CaMgF4 (space group P4/mmm), +2% equibiaxial strain in (100), other strain components zero; PW91; calculated smallest direct gap: 6.127 eV